MgZnTeSe in R3m, #160, (11-20) surface plane, MgZnTeSe-terminated, with MgZnTeSe beneath, from the bulk band edges; HSE; electron affinity: 3.30 eV
LiCa3OsO6 in R-3c, #167, (11-20) surface plane, Ca2O2-terminated, with Ca beneath, from the bulk band edges; HSE; electron affinity: 1.26 eV
Ba2VN3 in Cmce, #64, (001) surface plane, N-terminated, with Ba beneath, from the bulk band edges; HSE; electron affinity: 1.54 eV
LaY3O6 in C2, #5, (20-1) surface plane, YO3-terminated, with 2 La beneath, from the bulk band edges; r²SCAN; electron affinity: 0.44 eV
InWO4 in Cmmm, (111) surface, ending in O over O and InW, from the bulk band edges; r2SCAN+U; electron affinity: 3.63 eV
Ca2Ti3O8 in C2/m, (100) surface, ending in Ca over 4 O, from the bulk band edges; r²SCAN; electron affinity: 0.57 eV
Ca3Ni2O7 in Cmc2_1, #36, (100) surface plane, O-terminated, with Ca beneath, from the bulk band edges; HSE; electron affinity: 3.97 eV
Sr2GaNbO6 in I4/m, #87, (100) surface plane, terminated by a half layer of O, with a half layer of O and Sr2GaNbO2 beneath, from the bulk band edges; r²SCAN; electron affinity: 2.97 eV
zinkosite (zinc sulphate), (100) surface plane, O-terminated, with S and 3 O beneath, from the bulk band edges; HSE; electron affinity: 4.71 eV
KPr(SO4)2 in P-1, (010) surface, ending in O over O and K, from the bulk band edges; r²SCAN (remark: 4f levels left out); electron affinity: 1.29 eV
C20H26CoF8N4O10 in P-1, #2, (100) surface plane, H-terminated, with H (out of OH), C, CH, a half layer of H, N, C (out of CH2), N (out of CN), H, a half layer of C4H4, C (out of CN), 2 H (out of CH2), a half layer of H, H, 2 H, O (out of OH), 2 O and F beneath, from the bulk band edges; HSE; electron affinity: 0.19 eV
barite-type barium chromate, (210) surface plane, O-terminated, with O and BaCrO2 beneath, from the bulk band edges; HSE; electron affinity: 4.35 eV
Ca4RuO6 in R-3c, #167, (01-12) surface plane, O-terminated, with Ca beneath, from the bulk band edges; r²SCAN; electron affinity: 3.80 eV
La7GdO12 in I2_12_12_1, #24, (011) surface plane, LaO2-terminated, with O, 2 La, O, LaO2 and La4O6 beneath, from the bulk band edges; HSE; electron affinity: 0.12 eV
Sr2MgRhO6 in I4/m, #87, (110) surface plane, Sr2O2-terminated, with O beneath, from the bulk band edges; r²SCAN; electron affinity: 4.24 eV
spinel MnSc2Se4, (111) surface plane, terminated by a half layer of Sc, with Mn beneath, from the bulk band edges; HSE; electron affinity: 3.66 eV
KY2CuS4 in Cmcm, #63, (100) surface plane, KY2CuS4-terminated, with KY2CuS4 beneath, from the bulk band edges; r²SCAN; electron affinity: 3.25 eV
CuTi2O2(PO4)2 in P2_1/c, #14, (100) surface plane, terminated by a half layer of Cu, with O beneath, from the bulk band edges; HSE; electron affinity: 5.25 eV
Pd(SeO3)2 in P21/c, (001) surface, ending in O over Se, from the bulk band edges; r²SCAN; electron affinity: 5.46 eV
Sr2YSbO6 in R-3, #148, (01-12) surface plane, O-terminated, with 2 Sr beneath, from the bulk band edges; HSE; electron affinity: -0.36 eV
Ca2Hf7O16 in R-3, (0001) surface, ending in 3 O over 3 Hf, from the bulk band edges; HSE; electron affinity: 1.28 eV
Ba3PN in P6_3/mmc, #194, (0001) surface plane, terminated by a half layer of N, with Ba3P beneath, from the bulk band edges; r2SCAN+rVV10; electron affinity: 2.36 eV
GdMoO4Cl in C2/m, #12, (001) surface plane, Cl-terminated, with Gd, 2 O, O and Mo beneath, from the bulk band edges; HSE; electron affinity: 5.42 eV
Ba5Fe4S11 in Pmn2_1, #31, (100) surface plane, S-terminated, with Ba and BaS beneath, from the bulk band edges; HSE; electron affinity: 3.18 eV
CdSnSbP in Cc, (11-1) surface, ending in half a plane of Sb over Cd, from the bulk band edges; r2SCAN+rVV10; electron affinity: 4.56 eV
Hf2Pd2InSb in I-42d, #122, (001) surface plane, terminated by a half layer of Pd, with Hf2InSb beneath, from the bulk band edges; r²SCAN; electron affinity: 3.83 eV
Gd2WO6 in P212121, (010) surface, ending in Gd over O, from the bulk band edges; r²SCAN; electron affinity: 3.17 eV
yttrium(III) sulfate (Y2(SO4)3) in R-3c, #167, (01-12) surface plane, O-terminated, with SO2 beneath, from the bulk band edges; r²SCAN; electron affinity: 1.85 eV
uranium oxytetrafluoride (UOF4) in R3m, #160, (10-10) surface plane, O-terminated, with a half layer of F and U beneath, from the bulk band edges; r²SCAN; electron affinity: 6.55 eV
double perovskite Sr2CoNbO6 in Fm-3m, #225, (311) surface plane, terminated by a half layer of Nb, with SrO3 beneath, from the bulk band edges; r2SCAN+U; electron affinity: 3.36 eV
Rb4CdBr6 in R-3c, #167, (01-12) surface plane, terminated by a half layer of Rb, with Br beneath, from the bulk band edges; r2SCAN+rVV10; electron affinity: 1.00 eV
Cu2In2Se3S in C2, #5, (110) surface plane, Cu-terminated, with Se beneath, from the bulk band edges; HSE; electron affinity: 4.84 eV